Crystal	Space group	Case	experiment	Functional	Remark	Result
Ge2LuO7Sc	C2	-	-	MACE-MPA-0+D3(BJ) (machine-learned potential)	-	formation energy -2.8 eV per atom
AgZn6Zr	P4/mmm	-	-	LDA	-	density of states within about 0.2 eV of the Fermi level 0.293 states/eV per atom
ordered Mg0.4Cd0.6S0.6Te0.4	R3m	-	-	PBEsol	-	calculated smallest direct gap 0.149 eV
TaPt3	Pm-3m	+2% biaxial strain in the (110) plane, other dimensions held	-	WC	-	density of states within about 0.2 eV of the Fermi level 1.332 states/eV per atom; mean Fermi velocity 2.415 10⁵ m/s; energy relative to the unstrained cell 23.66 meV/atom; mean in-plane stress, positive in tension 11.27 GPa
ordered GeS0.25Se0.5Te0.25	I-42m	-	-	PBEsol	without LO-TO splitting	highest zone-center phonon 212 cm⁻¹
AgAlSe2	P-4m2	(001) biaxial strain, ε∥ = +3%, ε⊥ = 0	unstrained AgAlSe2 (chalcopyrite, I-42d): refractive index = 2.47	PBEsol	-	onset of strong absorption (10 per μm) 2.339 eV; reflectance at 589 nm 24.39 %; refractive index at 589 nm 2.888; extinction coefficient at 589 nm 0.401; refractive index at 193 nm 2.087; extinction coefficient at 193 nm 2.100
GeBiSbSe4	Pm	Pm order with 67% unlike pairs	-	r2SCAN+rVV10	-	formation energy -0.3 eV per atom
Mg3Zn3S2Se4	P3m1	-	-	PET-MAD-S 1.6 (machine-learned potential)	-	lowest optical phonon at the zone centre (negative if imaginary) 33.78 cm⁻¹